With HISS, we obtain for the (10-10) facet of Au2PdZn3Zr3 (P-62m) (12.9 Å slab) a near-Fermi-level density of states (DOS, window half-width ≈ 0.2 eV) of 0.613 states/eV per atom. With LDA, we obtain for the (110) facet of AlCoNbNi (F-43m) (10.4 Å slab) a near-Fermi-level density of states (DOS, window half-width ≈ 0.2 eV) of 1.028 states/eV per atom and a maximum spin magnetic moment on a single atom of 0.001 μ_B. With r2SCAN, we obtain for the (010) facet of Mg2NiRhSb2 (Ibam) (18.6 Å slab) a near-Fermi-level density of states (DOS, window half-width ≈ 0.2 eV) of 0.597 states/eV per atom. Calculations on a sheet of CoO2 (R-3m) (2 layers) with LDA yield a near-Fermi-level density of states (DOS, window half-width ≈ 0.2 eV) of 0.863 states/eV per atom, a spin polarization near E_F of -48.95 % and a maximum spin magnetic moment on a single atom of 0.637 μ_B. With PBEsol, we obtain for a (010)-oriented slab of indium bismuthide (InBi) (about 8 Å thick, orientation given in the ordered crystal's axes, with thallium in place of the outermost indium) (remark: doubtful) a near-Fermi-level density of states (DOS, window half-width ≈ 0.2 eV) of 0.598 states/eV per atom. Calculations on the (110) surface of Sc5Ru4Rh (P4/mmm) (4.5 Å film) with optB88-vdW yield a near-Fermi-level density of states (DOS, window half-width ≈ 0.2 eV) of 0.790 states/eV per atom. Calculations on the (10-10) facet of AuBaMg (P-62m) (21.0 Å slab) with PBEsol yield a near-Fermi-level density of states (DOS, window half-width ≈ 0.2 eV) of 0.742 states/eV per atom. With r²SCAN-L, we obtain for the (110) facet of Al2NbNi (P4/mmm) (10.1 Å slab) a near-Fermi-level density of states (DOS, window half-width ≈ 0.2 eV) of 0.461 states/eV per atom. Calculations on BrISc (P21/m) with mBEEF yield a near-Fermi-level density of states (DOS, window half-width ≈ 0.2 eV) of 0.676 states/eV per atom. Calculations on a sheet of Ti2PS2 (R-3m) (2 layers) with r2SCAN yield a near-Fermi-level density of states (DOS, window half-width ≈ 0.2 eV) of 0.465 states/eV per atom. With HSE06, we obtain for the (110) surface of Mg8La (I4/mmm) (6.8 Å film) a near-Fermi-level density of states (DOS, window half-width ≈ 0.2 eV) of 0.424 states/eV per atom. Calculations on the (101) facet of Cu3ScY2 (P4/mmm) (9.6 Å slab) with r2SCAN yield a near-Fermi-level density of states (DOS, window half-width ≈ 0.2 eV) of 0.711 states/eV per atom. Calculations on the (010) surface of Sc5SeS5 (P-1) (5.5 Å film) with HSE12s yield a near-Fermi-level density of states (DOS, window half-width ≈ 0.2 eV) of 0.345 states/eV per atom. With HSEsol, we obtain for the (100) facet of As2CuPd7 (I4/mmm) (7.9 Å slab) a near-Fermi-level density of states (DOS, window half-width ≈ 0.2 eV) of 0.384 states/eV per atom. With vdW-DF-cx, we obtain for PRhTi (P-62m) a near-Fermi-level density of states (DOS, window half-width ≈ 0.2 eV) of 0.519 states/eV per atom. With BEEF-vdW, we obtain for the (11-20) facet of MoN2Ta (P-6m2) (4.3 Å slab) a near-Fermi-level density of states (DOS, window half-width ≈ 0.2 eV) of 0.568 states/eV per atom. With PBEsol, we obtain for the (11-20) facet of AlCuNiZr (P-6m2) (4.1 Å slab) a near-Fermi-level density of states (DOS, window half-width ≈ 0.2 eV) of 0.750 states/eV per atom. Calculations on Y2FeIrGa4 (Amm2) with HISS (remark: not the ground state) yield a near-Fermi-level density of states (DOS, window half-width ≈ 0.2 eV) of 0.349 states/eV per atom, a spin polarization near E_F of -13.61 % and a maximum spin magnetic moment on a single atom of 3.042 μ_B. With LDA, we obtain for the (10-10) facet of B8 aluminium phosphide (9.3 Å slab) a near-Fermi-level density of states (DOS, window half-width ≈ 0.2 eV) of 0.302 states/eV per atom. With LDA, we obtain for the (100) facet of Co4Sb2Sc (P42/mnm) (10.9 Å slab) a near-Fermi-level density of states (DOS, window half-width ≈ 0.2 eV) of 1.479 states/eV per atom, a spin polarization near E_F of -50.09 % and a maximum spin magnetic moment on a single atom of 1.691 μ_B. Calculations on the (11-20) surface of Mg2Ti4CN (P-3m1) (6.1 Å film) with PBEsol yield a near-Fermi-level density of states (DOS, window half-width ≈ 0.2 eV) of 0.989 states/eV per atom. Calculations on the (100) facet of Sc5SiTe4 (I4/m) (4.5 Å slab) with HSE06 yield a near-Fermi-level density of states (DOS, window half-width ≈ 0.2 eV) of 0.398 states/eV per atom. Calculations on the (100) facet of BaP2RhTi (I-4m2) (3.9 Å slab) with BEEF-vdW yield a near-Fermi-level density of states (DOS, window half-width ≈ 0.2 eV) of 0.750 states/eV per atom. Calculations on the (010) facet of RuTi3 (Immm) (6.7 Å slab) with HSE06 yield a near-Fermi-level density of states (DOS, window half-width ≈ 0.2 eV) of 0.832 states/eV per atom. Calculations on the (10-10) facet of Ag3Al6Zn (P-3m1) (7.6 Å slab) with PBEsol yield a near-Fermi-level density of states (DOS, window half-width ≈ 0.2 eV) of 0.259 states/eV per atom. With HSE06, we obtain for the (001) facet of BiHfZr (Pnma) (14.2 Å slab) a near-Fermi-level density of states (DOS, window half-width ≈ 0.2 eV) of 0.700 states/eV per atom. With HSE06, we obtain for MnPt2Zr (I4/mmm) a near-Fermi-level density of states (DOS, window half-width ≈ 0.2 eV) of 0.304 states/eV per atom, a spin polarization near E_F of -14.37 % and a maximum spin magnetic moment on a single atom of 4.413 μ_B. With PBEsol, we obtain for the (010) facet of CGa2La2Ru2 (C2/m) (10.6 Å slab) a near-Fermi-level density of states (DOS, window half-width ≈ 0.2 eV) of 0.725 states/eV per atom. With HSE06, we obtain for Ir3Sn4 (R-3m) a near-Fermi-level density of states (DOS, window half-width ≈ 0.2 eV) of 0.302 states/eV per atom. With HSE06, we obtain for Ti4Al5 (I4/mmm) a near-Fermi-level density of states (DOS, window half-width ≈ 0.2 eV) of 0.562 states/eV per atom. Calculations on the (001) facet of tungsten digermanide (WGe2) (Pnma) (17.1 Å slab) with r2SCAN yield a near-Fermi-level density of states (DOS, window half-width ≈ 0.2 eV) of 0.268 states/eV per atom. Calculations on the (001) facet of CaInNSr (Cmcm) (4.9 Å slab) with r²SCAN+SOC (remark: doubtful) yield a near-Fermi-level density of states (DOS, window half-width ≈ 0.2 eV) of 0.389 states/eV per atom.